Calculated properties

Task: estimate the HSE06 result for SrCoIn in Pnma, No. 62 (in the unit cell of SrIrIn).
Answer: electronic density of states near the Fermi level (within about 0.4 eV) 0.674 states/eV per atom